Calculated properties

Task: estimate the r2SCAN+rVV10 result for the SiCl3 adsorption complex on clean Cu(111) (coverage 1.14 × 10¹⁴ cm⁻², molecular state).
Answer: shortest bond from adsorbate Cl to surface Cu 2.70 Å, shortest bond from adsorbate Si to surface Cu 2.24 Å and largest change in Si-Cl bond length on adsorption 0.082 Å